Calculated properties

* TaRuRhGe in I-4m2: r²SCAN ⟨ε2^inter⟩ (800–2500 nm) 29
* La₈Al₂Sn intermetallic in No. 71: r²SCAN ⟨ε2^inter⟩ (800–2500 nm) 49